the skutterudite Ru4SrSb12 (100) surface (4 Sb termination above 4 Ru) was studied in r²SCAN, where its vacuum work function equals 4.6 eV.
the Pd3As (101) surface [I-4, tetragonal] (Pd termination above Pd and PdAs) was studied in r²SCAN, where its vacuum work function equals 4.7 eV.
The (101) surface of TiRu4Al3 [I4/mmm] (ending in half a plane of Al over Ru, Al, Ru and Ti) was studied in r²SCAN, where its vacuum work function equals 4.6 eV.
Within r²SCAN, the La5Si4 (100) surface [P41212, tetragonal] (Si termination above La, La and 2 La) is found to have a vacuum work function of 3.1 eV.
Within r²SCAN, the Ga2Au3Ag2 (101) surface [C2/m, monoclinic] (Ga termination above AgAu) is found to have a vacuum work function of 4.7 eV.
Within r²SCAN, the Pd3Co (100) surface [P4/mmm, tetragonal] (half a layer of CoPd termination above 2 Pd) is found to have a vacuum work function of 4.6 eV.
Within r²SCAN, the IrCaGe3 (101) surface [I4mm, tetragonal] (Ge termination above Ge and Ir) is found to have a vacuum work function of 4.6 eV.
The (10-10) surface of BaRhRuO6 [P312] (ending in BaO2 over Ru) was studied in r²SCAN, where its vacuum work function equals 3.5 eV.
the Zr6ON (0001) surface [R-3, rhombohedral] (3 Zr termination above N) was studied in r²SCAN, where its vacuum work function equals 4.3 eV.
The (01-12) surface of Cu3MgFe2O8 [R-3m] (ending in Cu2O4 over Fe) was studied in r²SCAN, where its vacuum work function equals 6.2 eV.
the full-Heusler GaHfCo2 (100) surface (HfGa termination above 2 Co) was studied in r²SCAN, where its vacuum work function equals 3.4 eV.
Within r²SCAN, the Ir3MnCa2 (01-12) surface [R-3m, rhombohedral] (Ca termination above 2 Ir) is found to have a vacuum work function of 2.7 eV.
Within r²SCAN, the PtSrSi (110) surface [P213, cubic] (Sr termination above PtSrSi) is found to have a vacuum work function of 2.4 eV.
the Ta5B2P (101) surface [I4/mcm, tetragonal] (Ta termination above P) was studied in r²SCAN, where its vacuum work function equals 3.5 eV.
Within r²SCAN, the AlPt2Ca2 (001) surface [C2/c, monoclinic] (Ca termination above 2 Pt) is found to have a vacuum work function of 2.5 eV.
Within r²SCAN, the Pd3Sr2P3 (010) surface [Immm, orthorhombic] (Pd3Sr2P3 termination above Pd3Sr2P3) is found to have a vacuum work function of 3.7 eV.